First-principles data

Crystal, Space group, Functional, Result
InAuCs₂Cl₆, "Fm3̄m, cubic", r2SCAN+rVV10, density ρ 4.63 g/cm3; decomposition energy (negative if stable) 93 meV per atom; atomization energy per atom 3.19 eV/atom
CrMnF₄, "I4₁md, tetragonal", r2SCAN meta-GGA, density ρ 3.83 g/cm3; decomposition energy (negative if stable) 68 meV per atom; atomization energy per atom 4.46 eV/atom
HfCs₂F₆, "P3̄m1, trigonal", r2SCAN meta-GGA, density ρ 5.27 g/cm3; decomposition energy (negative if stable) -43 meV per atom; atomization energy per atom 5.16 eV/atom
CoFe₃YLu, "P6₃mc, hexagonal", r2SCAN meta-GGA, density ρ 8.43 g/cm3; decomposition energy (negative if stable) 47 meV per atom; atomization energy per atom 4.61 eV/atom; density of states at the Fermi level 0.36 per eV per atom